DFT results

* NH3 on Ru(0001) with 3.9 preadsorbed C2H5 per nm², supercell area of 1.02 nm²: rev-vdW-DF2 net Bader charge on the adsorbate 0.10 e, work function change on adsorption -0.43 eV, highest harmonic wavenumber of the adsorbate 3423 cm-1
* Rh(CH2CHCHCH2)Cp adsorbed on Rh(111) precovered with 5.7 NH per nm², supercell area of 1.57 nm²: rev-vdW-DF2 net Bader charge on the adsorbate -0.18 e, work function change on adsorption -0.25 eV, highest harmonic wavenumber of the adsorbate 3105 cm-1